Simulation summary

PBE0-D3(BJ)//ωB97X-D3(BJ) run on gas-phase dissociation TiCpF2 → TiCpF + F (remark: not checked against measurements) finished: BDE(0 K) = 6.01 eV